Simulation summary

Q: What does vdW-DF-cx give for Na4HgP2 (R-3m, No. 166)?
A: The formation energy is -0.42 eV per atom.